Calculated properties

Q: What does EAM (force field) give for NiPd₅ [P6̄2m]?
A: The elastic tensor component C44 is 37.48 GPa, the Voigt-Reuss-Hill Poisson ratio ν_VRH is 0.377, the polycrystalline longitudinal sound velocity is 4.719 km s⁻¹, the transverse wave speed cT in a polycrystalline solid is 2.094 km s⁻¹ and the Debye temperature ΘD from the average sound velocity is 289.6 K.

Q: What does r2SCAN give for ScSb3S6 [R-3]?
A: The formation enthalpy is -0.74 eV atom⁻¹.